Calculated properties

Q: What does DFT (r2SCAN) give for cubic TiCu2Ga (F-43m, cubic)?
A: The wavenumber of the lowest-lying optical phonon at the Brillouin zone centre (negative if imaginary) is 161.0 cm-1, the EPC constant λ is 0.417 and the electronic mean free path ℓ at 300 K is 5.123 nm.

Task: estimate the DFT (PBEsol) result for Al4P2AsSb (R3m).
Answer: wavenumber of the lowest-lying optical phonon at the Brillouin zone centre (negative if imaginary) 48.46 cm-1, mean phonon thermal conductivity κ_ph at a temperature of 300 K 25.98 W m⁻¹ K⁻¹, lattice thermal conductivity perpendicular to the c axis at 300 K 32.08 W m⁻¹ K⁻¹ and mean κ_lat of the monoisotopic crystal at T = 300 K 26.22 W m⁻¹ K⁻¹